Simulation summary

As4 Cd1 Ge2 Mg1 in I-4, #82 by GGA-PBEsol → average volume per atom 24.8 Å^3/atom